Calculated properties

compound, symmetry, system, method, remark, result
CaNi3CuB, "P6/mmm, hexagonal", -, mBEEF, -, density of states within about 0.4 eV of the Fermi level 0.360 states/eV per atom
TiIr5(0 1 0) surface, "Cmmm, orthorhombic", d_slab = 11.6 Å, DFT (PBEsol), -, work function 5.1 eV
LaScTiIr2(1 0 0) surface, "I-4m2, tetragonal", d_slab = 6.4 Å, DFT (PBEsol), -, surface energy 1.6 J/m2
AgCu5, Cmmm, "(100) surface, 10.9 Å film", HISS, doubtful: it includes the strain energy of another functional's geometry, surface energy 1.2 J/m2
CaBi2S4, "R-3m, rhombohedral", "2D sheet, 1L nanosheet", HISS, -, computed smallest direct gap 2.856 eV
NaSc2NbN4, "Fmm2, orthorhombic", -, DFT (PBEsol), doubtful, hole mass (harmonic mean over directions) 1.712 m_e
Ti2SiWC4, "Cm, monoclinic", -, DFT (r2SCAN), -, lattice constant a 5.598 Å; lattice constant b 3.233 Å; lattice constant c 10.89 Å; density 5.993 g/cm³; mean distance to the nearest neighbour 1.972 Å; mean distance from Si to its 4 nearest neighbours 1.939 Å
Hf2Ti2VSe10, C2/m, "sheet, 2 layers", r2SCAN+D3(BJ), -, cleavage energy 0.4 J/m2
In4P3As, P3m1, "(11-20) surface, 8.4 Å film", HISS, -, electron affinity 3.6 eV
Zr4GaSnC2, "P-6m2, hexagonal", "neutral Zr-on-Ga antisite defect (ZrGa), 32 atoms per supercell, pure elements as reference", hybrid DFT (HSE06), doubtful: it includes the strain energy of another functional's geometry, defect formation energy 2.2 eV
La4Y3ScO12, "P-1, triclinic", -, MACE-MPA-0 (machine-learned potential), -, highest zone-centre vibration of the computed cell 596.6 cm⁻¹; energy of mixing from LaScO3 and LaYO3 in the Pnma structure 10.21 meV/atom
Sr4Mg3, "Cmmm, orthorhombic", "Mg-site Zn (ZnMg), 1 in every 12 substituted", r2SCAN+rVV10, -, substitution energy 0.3 eV